Formula  Case  Functional  Remark  Huang–Rhys factor S for relaxation in charge state +1 from the geometry of charge state 0  Effective phonon energy ħΩ in charge state +1, along the +1/0 configuration coordinate [meV]  Huang–Rhys factor S for relaxation in charge state 0 from the geometry of charge state +1  Effective phonon energy ħΩ in charge state 0, along the +1/0 configuration coordinate [meV]
monoclinic HfO₂  Hᵢ–Hᵢ center, total spin moment of 1 μB in the +1 charge state and 0 μB in the 0 charge state, with a metastable structure in the +1 charge state  HISS  one charge is never the lowest (negative U); one vibration describes it poorly; such values missed their lab check  24  98  50  97